First-principles data

r²SCAN+rVV10 run on clean (110) facet of W, reaction HfCp2Me2 → Hf(C5H5)2Me* + Me* (HfCp2Me2 = bis(cyclopentadienyl)dimethylhafnium) at a full inhibitor layer of 3-hexyne (bound by hexyne → C6H9* + ½ H2; 3.4 per nm²), lateral cell area: 1.48 nm² finished: q_Bader of the reacting W atom at the transition state = 0.33 e, q_Bader of the reacting Hf atom at the transition state = 2.06 e, q_Bader of the reacting C atom at the transition state = -0.46 e